Calculated properties

a-Ga-Zn-O (cation ratio Ga:Zn = 1:2), Zn atom (neighbours O at 1.84, 1.85 and 1.94 Å; nearest metal Zn at 2.74 Å; 2.49 Å from the defect) at an O vacancy (charge +1; the missing O was bonded to 1 Ga and 2 Zn; nearest metals Zn at 1.7 Å, Ga at 1.9 Å, Zn at 2.5 Å, Zn at 3.4 Å and Zn at 3.4 Å); DFT (r2SCAN) (remark: a learned potential made the glass; this form is never the stable one in HSE06); net s spin on the atom (in its PAW sphere) -0.001 electrons; net p spin on the atom (in its PAW sphere) 0.000 electrons; net d spin on the atom (in its PAW sphere) 0.004 electrons
a-Ga-Zn-O (cation ratio Ga:Zn = 1:1), Ga atom (neighbours O at 1.86, 1.87, 1.91 and 2.01 Å; nearest metal Zn at 2.91 Å; 5.91 Å from the defect) at an O vacancy holding one H (charge 0; as H on metal; the missing O was bonded to 2 Ga and 1 Zn; nearest metals Ga at 1.8 Å, Zn at 2.0 Å, Ga at 2.9 Å, Zn at 3.0 Å and Zn at 3.1 Å); DFT (r2SCAN) (remark: a learned potential made the glass; this form is never the stable one in HSE06); net s spin on the atom (in its PAW sphere) 0.003 electrons; net p spin on the atom (in its PAW sphere) 0.002 electrons; net d spin on the atom (in its PAW sphere) 0.001 electrons
a-Ga-Zn-O (cation ratio Ga:Zn = 5:1), Zn atom (neighbours O at 1.91, 2.00 and 2.08 Å; nearest metal Ga at 2.77 Å; 3.38 Å from the defect) at an O vacancy holding one H (charge 0; as H on metal; the missing O was bonded to 3 Ga; nearest metals Ga at 1.8 Å, Ga at 1.9 Å, Ga at 2.8 Å, Ga at 2.9 Å and Zn at 3.4 Å); DFT (r2SCAN) (remark: a learned potential made the glass; the structure isn't a minimum in HSE06; this form is never the stable one in HSE06); net s spin on the atom (in its PAW sphere) 0.061 electrons; net p spin on the atom (in its PAW sphere) 0.051 electrons; net d spin on the atom (in its PAW sphere) 0.006 electrons
a-InGaZnO₄ at a low density of 4.75 g/cm³, O atom (neighbours In at 2.09 Å (which has 4 O), In at 2.13 Å (4 O), Zn at 2.15 Å (4 O), Zn at 2.16 Å (4 O); 2.55 Å from the defect) at an O vacancy (charge +1; the missing O was bonded to 2 In and 1 Ga; nearest metals Ga at 1.7 Å, In at 2.0 Å, In at 2.3 Å, Ga at 3.3 Å and Zn at 3.8 Å); DFT (r2SCAN) (remark: a learned potential made the glass; this form is never the stable one in HSE06); net s spin on the atom (in its PAW sphere) 0.005 electrons; net p spin on the atom (in its PAW sphere) 0.059 electrons